AlCrF5 (space group Immm) / r²SCAN+U and HSE06 (remark: has imaginary modes) / max. polar LO freq. 798 cm-1
Ga2O3 (space group Pbcn) / r²SCAN / axial strain ε_a (%) at a volume strain of 1% 0.36 / per cent change in b-axis length for a unit-cell volume change of 1 per cent 0.30 / linear strain along c (%) per 1% increase in volume 0.34
orthorhombic BiCuO3 (space group Pnma) / r²SCAN+SOC (remark: The undoped crystal's own electrons and holes change the coefficient by 10 μV/K or more up to 10¹⁸ per cm³ at 600 K and up to 10²⁰ at 900 K, and the second set's often at heavier doping and lower temperature too. Those values, of which some even have their sign reversed, hang on the gap, and on giving electrons and holes the same relaxation time. r2SCAN usually makes a gap too narrow. HSE06 gives these bands a gap of 1.58 eV) / S_undoped(600 K) with DOS scattering -49 μV K⁻¹ / S_undoped(900 K) with DOS scattering -27 μV K⁻¹
PrInO3 (space group Pnma) / r²SCAN / rms displacement of O along the a axis at 298 K 0.084 Å / rms displacement of O along the b axis at 298 K 0.094 Å / square root of the c-axis mean-square displacement (MSD) of O at 298 K 0.086 Å
monoclinic potassium pyrosulfate (space group C2/c) / r²SCAN / calculated band gap 6.28 eV
monoclinic CuSc2B4O10 (space group P2_1/c), calculated at 600 K / r²SCAN / lattice thermal conductivity (k_L) 4.3 W m-1 K-1 / lattice thermal conductivity without isotope scattering 4.4 W m-1 K-1 / lattice thermal conductivity at a grain size of 100 nm 3.8 W m-1 K-1 / phononic thermal diffusivity 1.0 mm²/s / isochoric volumetric heat capacity 4.13 MJ/(m³ K) / anharmonic phonon line width in % of frequency (heat-capacity-weighted average) 2.7
monoclinic RbAuI3 (space group C2/m) / r²SCAN and r²SCAN+rVV10 / electronic dielectric constant 8.91 / ε_ionic 4.63 / refractive index 2.99 / optical birefringence 1.374 / sub-gap reflectivity R 0.248 / electronic polarizability 34.4 Å³ per formula unit
tetragonal RbLaSe4 (space group P4/nbm), calculated at 300 K / r²SCAN+rVV10 / lattice thermal conductivity along the a axis 1.7 W m-1 K-1 / κ_L along b 1.7 W m-1 K-1 / κ_L along c 0.79 W m-1 K-1
PbHfS3 (space group Pnma) / r²SCAN (remark: without LO-TO splitting) / highest-frequency Γ mode without LO–TO splitting 333 cm-1
yttrium aluminium monoclinic (YAM) / r²SCAN / mean onsite force constant of the yttrium atoms 224 N/m / mean onsite force constant of the aluminum atoms 483 N/m / mean onsite force constant of the oxygen atoms 221 N/m
tetragonal AgCuIn2S4 (space group I-42m), electron carriers / r²SCAN+SOC (remark: The undoped crystal's own electrons and holes change the coefficient by 10 μV/K or more up to 10¹⁸ per cm³ at 600 K and up to 10¹⁹ at 900 K, and the second set's often at heavier doping and lower temperature too. Those values hang on the gap, and on giving electrons and holes the same relaxation time. r2SCAN usually makes a gap too narrow. HSE06 gives these bands a gap of 1.09 eV) / maximum power factor divided by relaxation time at 900 K with a Seebeck coefficient magnitude of at least 100 μV/K 6.2 ×10¹⁰ W/(m K² s)
rhombohedral ordered Mg2Sn0.5Ge0.5 (space group R-3m), electron carriers / r²SCAN+SOC (remark: The undoped crystal's own electrons and holes change the coefficient by 10 μV/K or more up to 10¹⁹ per cm³ at 300 K, up to 10¹⁹ at 600 K and up to 10²⁰ at 900 K, and the second set's often at heavier doping and lower temperature too. Those values hang on the gap, and on giving electrons and holes the same relaxation time. r2SCAN usually makes a gap too narrow. HSE06 gives these bands a gap of 0.13 eV) / S at carrier concentration 1e+18 cm⁻³ and T = 900 K -74 μV K⁻¹ / S at carrier concentration 1e+19 cm⁻³ and T = 900 K -99 μV K⁻¹ / S at carrier concentration 1e+20 cm⁻³ and T = 900 K -204 μV K⁻¹ / S at carrier concentration 1e+21 cm⁻³ and T = 900 K -116 μV K⁻¹
triclinic CaPS4 (space group P-1) / r²SCAN+rVV10 and r²SCAN / frequency ω of the strongest infrared-active mode 626 cm-1 / intensity of the strongest IR band 405 km/mol / total infrared intensity 1813 km/mol / max. polar LO freq. 651 cm-1
AuSeO3 (space group P-1), at 300 K / r²SCAN+rVV10 / median free path ℓ of the phonons that carry heat 12 nm / κ-weighted median phonon speed 1.7 km s⁻¹ / τ_median of heat-conducting phonons 7.8 ps
CaP6N12H4 (space group Cmce) / r²SCAN / rms displacement of Ca along the a axis at 298 K 0.086 Å / rms displacement of Ca along the b axis at 298 K 0.087 Å / square root of the c-axis mean-square displacement (MSD) of Ca at 298 K 0.079 Å / rms displacement of P along the a axis at 298 K 0.063 Å / rms displacement of P along the b axis at 298 K 0.055 Å / square root of the c-axis mean-square displacement (MSD) of P at 298 K 0.062 Å
monoclinic erbium disilicate (space group C2/m), calculated at 600 K / r²SCAN / cutoff frequency for 50% of the phonon heat transport 63 cm-1 / cutoff frequency for 90% of the phonon heat transport 335 cm-1